Simulation summary

| Crystal | Symmetry | System | Method | Result |
|---|---|---|---|---|
| Au2Bi2O2SSe | P4mm | - | DFT (r2SCAN) | hole mass (harmonic mean over directions) 0.351 m_e |
| ordered GaTe<sub>0.75</sub>Se<sub>0.25</sub> | P3m1, no. 156 | +2.25% [0001]/[11-20] shear strain | MACE-MPA-0+D3(BJ) (machine-learned potential) | lowest optical phonon at the zone centre (negative if imaginary) 19.81 cm⁻¹ |